{"compound": "Hf-substituted hexagonal MoSi₂(101̄1) (one Mo site, 1.2 Å below the Si-terminated surface)", "method": "rev-vdW-DF2", "remark": "this method missed its lab check on pure metals", "reaction energy ΔE for host + Hf(s) → Hf-substituted host + Mo(s) [eV]": -0.21, "segregation energy E_seg with respect to the same type of site at a depth of 4.6 Å (negative if this site is favoured) [eV]": -0.37}